{"formula": "bare Si(100) in the p(2×2) buckled-dimer reconstruction", "case": "C atom (bonded to H and 2 C, and to Si of the surface) of intact adsorbed RuCp2, surface coverage 0.85 nm⁻²", "xc": "PBEsol ΔSCF on r2SCAN+rVV10 geometries", "remark": "its lab check passed, but had no case like this; partly dissociated, with a bond stretched by over 18%", "BE(C 1s) relative to E_vac of the surface prior to adsorption (single-line experimental calibration) [eV]": 289.28}
{"formula": "OH-terminated α-cristobalite SiO2(101) bearing 4.9 single Si–OH groups per square nanometer", "case": "C atom (in C7H15N2, which has no bond to the surface; bonded to 3 H and C; one of 2 alike) of reacted N,N'-dimethyl-2,4-pentanediimine (enamine) (turned into C7H15N2 (with H from the slab, with no bond to the surface)), surface coverage 0.61 nm⁻²", "xc": "PBEsol ΔSCF on r2SCAN+rVV10 geometries", "remark": "its lab check passed, but had no case like this; other products may be lower", "BE(C 1s) relative to E_vac of the surface prior to adsorption (single-line experimental calibration) [eV]": 291.10}
{"formula": "bare (111)-oriented iridium surface", "case": "C atom (bonded to 2 H and 2 C; one of 2 alike) of intact adsorbed Ru(EtCp)2, surface coverage 0.98 nm⁻²", "xc": "PBEsol ΔSCF on r2SCAN+rVV10 geometries", "remark": "its lab check passed, but had no case like this; partly dissociated, with a bond stretched by over 18%; at best metastable, as a reacted form is lower; the hole is probably overscreened in this small cell; a charge-transfer final state, so the main line may lie higher", "E_B(C 1s) (E_F = 0, calibrated to one experimental line) [eV]": 285.70}
{"formula": "gaseous N,N'-dimethyl-2,4-pentanediimine (enamine) (Hnacnac)", "case": "C atom (bonded to 3 H and C; C-C 1.51 Å), in the isolated-molecule limit", "xc": "PBEsol ΔSCF on r2SCAN+rVV10 geometries", "C 1s core-electron binding energy (CEBE) relative to vacuum after calibration to a single measured line [eV]": 290.26, "XPS chemical shift of C 1s vs. C bonded to 4 H in CH4(g) [eV]": -0.58}
{"formula": "fully oxygen-covered TiN(111), with the O adatoms extending the N sublattice and a third of them carrying H", "case": "C atom (bonded to H, O and C, and to Ti of the surface) of intact adsorbed benzaldehyde, surface coverage 1.08 nm⁻²", "xc": "RPBE ΔSCF on r2SCAN+rVV10 geometries", "remark": "its lab check passed, but had no case like this; an idealized termination; a bond of the surface opens", "E_B(C 1s) (E_F = 0, calibrated to one experimental line) [eV]": 284.85}
{"formula": "bare (110)-oriented tungsten surface", "case": "C atom (in CH3O2S; bonded to 3 H and S) of reacted MeSO3H (split into CH3O2S (on W) and OH (on W)), surface coverage 0.88 nm⁻²", "xc": "r2SCAN ΔSCF on r2SCAN+rVV10 geometries", "remark": "its lab check passed, but had no case like this; other products may be lower", "E_B(C 1s) (E_F = 0, calibrated to one experimental line) [eV]": 285.17}
{"formula": "bare RuAl(110) surface", "case": "C atom (in C8H10O2Ru; bonded to 2 H, C and Ru; one of 2 alike) of reacted tricarbonyl(2,3-dimethylbutadiene)ruthenium (split into C8H10O2Ru (on Al and Ru) and CO (on Ru)), surface coverage 1.00 nm⁻²", "xc": "RPBE ΔSCF on r2SCAN+rVV10 geometries", "remark": "its lab check passed, but had no case like this; other products may be lower; a charge-transfer final state, so the main line may lie higher", "E_B(C 1s) (E_F = 0, calibrated to one experimental line) [eV]": 283.41}
{"formula": "bare monoclinic-phase ZrO2 (-111) substrate", "case": "C atom (bonded to 3 H and N, and to Zr of the surface) of intact adsorbed HfCp(NMe2)3, surface coverage 0.75 nm⁻²", "xc": "HSE06 ΔSCF on r2SCAN+rVV10 geometries", "remark": "its lab check passed, but had no case like this", "BE(C 1s) relative to E_vac of the surface prior to adsorption (single-line experimental calibration) [eV]": 290.79}
{"formula": "clean α-Al2O3(0001) surface", "case": "C atom (bonded to 3 H and N; one of 2 alike) of intact adsorbed HNMe2, surface coverage 0.73 nm⁻²", "xc": "HSE06 ΔSCF on r2SCAN+rVV10 geometries", "BE(C 1s) relative to E_vac of the surface prior to adsorption (single-line experimental calibration) [eV]": 291.75}
{"formula": "clean C54-TiSi2(001) slab", "case": "C atom (bonded to 3 H and C) of intact adsorbed acetic acid, surface coverage 0.64 nm⁻²", "xc": "RPBE ΔSCF on r2SCAN+rVV10 geometries", "remark": "its lab check passed, but had no case like this; the thin slab distorts; the surface is metastable, as it has a lower form", "E_B(C 1s) (E_F = 0, calibrated to one experimental line) [eV]": 285.51}
{"formula": "bare (111)-oriented rhodium surface", "case": "C atom (bonded to 3 H and O) of intact adsorbed MeOH, surface coverage 1.01 nm⁻²", "xc": "PBEsol ΔSCF on r2SCAN+rVV10 geometries", "E_B(C 1s) (E_F = 0, calibrated to one experimental line) [eV]": 285.93}
{"formula": "Ru(0001) fully covered with fcc-site H", "case": "C atom (in CH4, which has no bond to the surface; bonded to 4 H) of reacted CH3 (turned into CH4 (with H from the slab, with no bond to the surface)), surface coverage 0.99 nm⁻²", "xc": "PBEsol ΔSCF on r2SCAN+rVV10 geometries", "remark": "other products may be lower", "E_B(C 1s) (E_F = 0, calibrated to one experimental line) [eV]": 283.97}
{"formula": "bare (110)-oriented molybdenum surface", "case": "C atom (bonded to 3 H and N; 2.8 Å above the adsorbate-free surface's top heavy atom; one of 4 alike) of intact adsorbed Sn(NMe2)4, surface coverage 0.89 nm⁻²", "xc": "PBEsol ΔSCF on r2SCAN+rVV10 geometries", "remark": "its lab check passed, but had no case like this; at best metastable, as a reacted form is lower", "E_B(C 1s) (E_F = 0, calibrated to one experimental line) [eV]": 285.23}
{"formula": "amorphous HfO2 with 6.7 OH groups/nm²", "case": "C atom (bonded to 3 H and C) of intact adsorbed butanal, surface coverage 0.84 nm⁻²", "xc": "HSE06 ΔSCF on r2SCAN+rVV10 geometries", "remark": "its lab check passed, but had no case like this; one small patch, and a learned potential made the glass; a bond of the surface opens", "BE(C 1s) relative to E_vac of the surface prior to adsorption (single-line experimental calibration) [eV]": 289.68}
{"formula": "bare (111)-oriented copper surface", "case": "C atom (bonded to H and 2 N) of intact adsorbed imidazole, surface coverage 1.14 nm⁻²", "xc": "PBEsol ΔSCF on r2SCAN+rVV10 geometries", "remark": "its lab check passed, but had no case like this", "E_B(C 1s) (E_F = 0, calibrated to one experimental line) [eV]": 286.42}
{"formula": "gaseous tetraisopropoxohafnium (Hf(OiPr)4)", "case": "C atom (bonded to H, O and 2 C; one of 4 alike), isolated molecule", "xc": "RPBE ΔSCF on r2SCAN+rVV10 geometries", "remark": "its lab check passed, but lacked some of these elements", "C 1s core-electron binding energy (CEBE) relative to vacuum after calibration to a single measured line [eV]": 291.66, "XPS chemical shift of C 1s vs. C bonded to 4 H in CH4(g) [eV]": 0.82}
{"formula": "gaseous triisopropylgallium (Ga(iPr)3)", "case": "C atom (bonded to H, 2 C and Ga; one of 3 alike), isolated molecule", "xc": "RPBE ΔSCF on r2SCAN+rVV10 geometries", "remark": "its lab check passed, but lacked some of these elements", "C 1s core-electron binding energy (CEBE) relative to vacuum after calibration to a single measured line [eV]": 289.40, "XPS chemical shift of C 1s vs. C bonded to 4 H in CH4(g) [eV]": -1.44}
{"formula": "Si3N4(0001) (β phase, NH2: 6.0 nm⁻², NH: 6.0 nm⁻²)", "case": "C atom (bonded to 3 H and B; one of 3 alike) of intact adsorbed BMe3, surface coverage 0.67 nm⁻²", "xc": "r2SCAN ΔSCF on r2SCAN+rVV10 geometries", "remark": "its lab check passed, but had no case like this", "BE(C 1s) relative to E_vac of the surface prior to adsorption (single-line experimental calibration) [eV]": 287.05}
{"formula": "bare (010) surface of NiSi (space group Pnma, b < a and b < c)", "case": "C atom (bonded to H, O and 2 C) of intact adsorbed iPrOH, surface coverage 0.89 nm⁻²", "xc": "RPBE ΔSCF on r2SCAN+rVV10 geometries", "remark": "its lab check passed, but had no case like this; the thin slab distorts; the surface is metastable, as it has a lower form", "E_B(C 1s) (E_F = 0, calibrated to one experimental line) [eV]": 287.07}
{"formula": "Si-terminated bare CoSi2(111) surface (outermost trilayer Si-Co-Si)", "case": "C atom (bonded to O and 2 C, and to Co of the surface) of intact adsorbed hexafluoroacetylacetone (enol), surface coverage 0.91 nm⁻²", "xc": "PBEsol ΔSCF on r2SCAN+rVV10 geometries", "remark": "its lab check passed, but had no case like this", "E_B(C 1s) (E_F = 0, calibrated to one experimental line) [eV]": 285.91}
{"formula": "bare non-crystalline InGaZnO4", "case": "C atom (in C4H10Ga; bonded to 3 H and C; one of 2 alike) of reacted GaEt3 (split into C4H10Ga (on O) and C2H5 (on Ga)), surface coverage 0.86 nm⁻²", "xc": "r2SCAN ΔSCF on r2SCAN+rVV10 geometries", "remark": "its lab check passed, but had no case like this; one small patch, and a learned potential made the glass; other products may be lower", "BE(C 1s) relative to E_vac of the surface prior to adsorption (single-line experimental calibration) [eV]": 289.87}
{"formula": "bare Co(0001)", "case": "C atom (in C6H6N; bonded to H and 2 C, and to 2 Co of the surface) of the adsorbed product of the step aniline → NHPh* + H* (aniline dissociates at a bond to H), coverage 1.19 per nm²", "xc": "r2SCAN ΔSCF on r2SCAN+rVV10 geometries", "remark": "its lab check passed, but had no case like this; the product may have lower forms", "E_B(C 1s) (E_F = 0, calibrated to one experimental line) [eV]": 284.70}